DFT results

Hf4C2SbP in P-6m2 by HISS → DOS near EF (about ±0.2 eV) 0.369 states/eV per atom
Rh in Im-3m by PBEsol → DOS near EF (about ±0.2 eV) 2.012 states/eV per atom, mean carrier speed at the Fermi energy 3.409 10⁵ m/s, spin polarisation in the vicinity of the Fermi level -28.08 %, maximum local spin moment 0.395 μB, total energy with respect to the face-centered cubic phase 384.7 meV atom⁻¹
trigonal TaMo3C2N2 in #156 by HSE06 → DOS near EF (about ±0.2 eV) 0.257 states/eV per atom
monoclinic NbCdI4 in #12 by rVV10 → DOS near EF (about ±0.2 eV) 0.749 states/eV per atom, Voigt–Reuss–Hill shear modulus 11.08 GPa, VRH Young's modulus 28.22 GPa, Poisson's ratio (Hill) 0.273
Sn3Si2 in Imm2 by rMS-RPBEl → DOS near EF (about ±0.2 eV) 0.034 states/eV per atom
tetragonal TiCo4Ag3 in #139 by r2SCAN (remark: doubtful) → DOS near EF (about ±0.2 eV) 0.508 states/eV per atom, spin polarisation in the vicinity of the Fermi level -43.83 %, Voigt–Reuss–Hill shear modulus 56.93 GPa, VRH Young's modulus 150.2 GPa, elastic stiffness c11 185.0 GPa, elastic stiffness c12 147.7 GPa
monoclinic In2SnGeSe4 in #10 by mBEEF → DOS near EF (about ±0.2 eV) 0.392 states/eV per atom
tetragonal TiNb2Ru3 in #123 by HSEsol → DOS near EF (about ±0.2 eV) 0.860 states/eV per atom
SrLaCdIn in F-43m by vdW-DF → DOS near EF (about ±0.2 eV) 0.646 states/eV per atom, mean carrier speed at the Fermi energy 3.635 10⁵ m/s
tetragonal ZrPt2Cu in #139 by rSCAN → DOS near EF (about ±0.2 eV) 0.382 states/eV per atom, mean carrier speed at the Fermi energy 5.608 10⁵ m/s
D022 VNi3 in I4/mmm, +3.38% shear strain between [100] and [001] by r2SCAN → DOS near EF (about ±0.2 eV) 0.617 states/eV per atom, mean carrier speed at the Fermi energy 2.902 10⁵ m/s, strain energy per atom 5.869 meV atom⁻¹, stress in shear 5.116 GPa
rhombohedral LaAuGe2 in #166 by r²SCAN+rVV10 → DOS near EF (about ±0.2 eV) 0.207 states/eV per atom, mean carrier speed at the Fermi energy 5.814 10⁵ m/s, direction-averaged ρλ 36.19 10⁻¹⁶ Ω m², ρ0λ within the basal plane 32.87 10⁻¹⁶ Ω m², ρλ along the c-axis 45.33 10⁻¹⁶ Ω m²
orthorhombic ZrTa2NbB4 in #25 by rev-vdW-DF2 → DOS near EF (about ±0.2 eV) 0.244 states/eV per atom
ZrTaC2 in R-3m by rev-vdW-DF2 → DOS near EF (about ±0.2 eV) 0.283 states/eV per atom, mean carrier speed at the Fermi energy 7.285 10⁵ m/s
cubic NiCuTe in #216, ε_biax = -3% in the (001) plane by r²SCAN+SOC → DOS near EF (about ±0.2 eV) 0.503 states/eV per atom, mean carrier speed at the Fermi energy 5.791 10⁵ m/s, strain energy per atom 7.110 meV atom⁻¹, ⟨σ∥⟩ (tension positive) -2.067 GPa
tetragonal Lu3Zn2Ga in #123, in the Y3Zn2Ga lattice by HSEsol → DOS near EF (about ±0.2 eV) 0.480 states/eV per atom
tetragonal Al2Sc2Zr in #139 by r²SCAN+SOC → DOS near EF (about ±0.2 eV) 0.914 states/eV per atom
Cu4P in I4/m by LDA → DOS near EF (about ±0.2 eV) 0.283 states/eV per atom
tetragonal Sc2P in #129 by BEEF-vdW → DOS near EF (about ±0.2 eV) 0.770 states/eV per atom
Pt2Al in Fm-3m by HSE06 → DOS near EF (about ±0.2 eV) 0.254 states/eV per atom, mean carrier speed at the Fermi energy 11.26 10⁵ m/s
La2YGa in P4/mmm by HSE12+SOC (remark: doubtful) → DOS near EF (about ±0.2 eV) 0.663 states/eV per atom
NiCo2SiGe in P-6m2, at 12 GPa by PBEsol → DOS near EF (about ±0.2 eV) 0.833 states/eV per atom, ħω_p (directional average) 4.260 eV, unscreened plasma energy in the basal plane 4.662 eV, free-carrier plasma energy in the c direction 3.311 eV, direction-averaged ρλ 10.61 10⁻¹⁶ Ω m², ρ0λ within the basal plane 9.265 10⁻¹⁶ Ω m²
cubic IrCd2 in #225, in the IrIn2 lattice by r2SCAN → DOS near EF (about ±0.2 eV) 0.424 states/eV per atom, mean carrier speed at the Fermi energy 6.183 10⁵ m/s
hexagonal Ca3Al4Zn2 in #189, in the Ca3Al4Sn2 lattice by WC (remark: doubtful) → DOS near EF (about ±0.2 eV) 0.456 states/eV per atom
rhombohedral In2Al3AsBi4 in #160 by PBEsol → DOS near EF (about ±0.2 eV) 0.088 states/eV per atom
tetragonal LaCuAl2Ga in #107, +3% biaxial strain parallel to (001), zero out-of-plane strain by HSE06 → DOS near EF (about ±0.2 eV) 0.251 states/eV per atom, strain energy per atom 20.34 meV atom⁻¹, ⟨σ∥⟩ (tension positive) 5.113 GPa
ZrTaW2Ge2 in P4mm, on the lattice of ZrTaV2Ge2 by PBEsol → DOS near EF (about ±0.2 eV) 0.499 states/eV per atom
TiSe in P63/mmc, -1% uniaxial strain along [0001] by PBEsol → DOS near EF (about ±0.2 eV) 0.588 states/eV per atom, mean carrier speed at the Fermi energy 2.464 10⁵ m/s, strain energy per atom 1.225 meV atom⁻¹, uniaxial normal stress (compression negative) -2.012 GPa
cubic Au3Cu in #221 by HSE06 (remark: doubtful: the k-mesh, or the interpolation on it, may be too coarse) → DOS near EF (about ±0.2 eV) 0.286 states/eV per atom, mean carrier speed at the Fermi energy 9.668 10⁵ m/s
monoclinic CdSnZn2Te4 in #12 by PBEsol → DOS near EF (about ±0.2 eV) 0.169 states/eV per atom
tetragonal NiCuAl2 in #123 by AM05 → DOS near EF (about ±0.2 eV) 0.237 states/eV per atom, mean carrier speed at the Fermi energy 9.101 10⁵ m/s
trigonal TiCuAl4 in #156 by PBEsol → DOS near EF (about ±0.2 eV) 0.658 states/eV per atom, Voigt–Reuss–Hill shear modulus 34.16 GPa, VRH Young's modulus 91.70 GPa, elastic stiffness c11 140.1 GPa, elastic stiffness c12 70.15 GPa, elastic stiffness c13 76.05 GPa